DFT results

GaSb (space group F-43m), in compression along [111], other stresses relaxed / PBEsol / true compressive stress (at 12% compressive strain): 10.4 GPa / true compressive stress (at 14% compressive strain): 11.5 GPa / true compressive stress (at 14.5% compressive strain): 11.4 GPa
cubic SiC (space group F-43m), under uniaxial compression along [100], all other stress components relaxed / RPBE / true compressive stress (at 24% compressive strain): 45.0 GPa / true compressive stress (at 26% compressive strain): 45.9 GPa / true compressive stress (at 28% compressive strain): 47.0 GPa / true compressive stress (at 30% compressive strain): 48.3 GPa
cubic BAs (space group F-43m), under uniaxial compression along [111], all other stress components relaxed / PBEsol / true compressive stress (at 12% compressive strain): 47.3 GPa / true compressive stress (at 14% compressive strain): 55.5 GPa / true compressive stress (at 16% compressive strain): 63.4 GPa / true compressive stress (at 18% compressive strain): 70.9 GPa / true compressive stress (at 20% compressive strain): 77.8 GPa / true compressive stress (at 22% compressive strain): 81.4 GPa